Calculated properties

According to PET-MAD-S 1.6 (machine-learned potential), La6Bi3PS2 in C2/m has a lowest q = 0 optical phonon frequency ν_opt (minus sign if imaginary) of 50.43 cm^-1. At the PET-OMat-S (machine-learned potential) level, C3N4Ti5Zr2 in R3m shows a lowest q = 0 optical phonon frequency ν_opt (minus sign if imaginary) of 88.10 cm^-1. According to DFT-LDA, Fe2Mn in Cmcm has a lowest q = 0 optical phonon frequency ν_opt (minus sign if imaginary) of 149.6 cm^-1. According to GGA-PBEsol, Ni7Au2 in P-62m has a lowest q = 0 optical phonon frequency ν_opt (minus sign if imaginary) of 23.59 cm^-1. At the MACE-MPA-0 (machine-learned potential) level, CoCsS2 in R3m shows a lowest q = 0 optical phonon frequency ν_opt (minus sign if imaginary) of 67.59 cm^-1. At the HSE level, Hf2Mn in I4/mmm shows a lowest q = 0 optical phonon frequency ν_opt (minus sign if imaginary) of 98.59 cm^-1. At the HSE level, TiAgGe2 in P4/nmm shows a lowest q = 0 optical phonon frequency ν_opt (minus sign if imaginary) of 48.25 cm^-1. According to PET-OMat-S (machine-learned potential), CuPdTi4 in Cmmm has a lowest q = 0 optical phonon frequency ν_opt (minus sign if imaginary) of 94.48 cm^-1.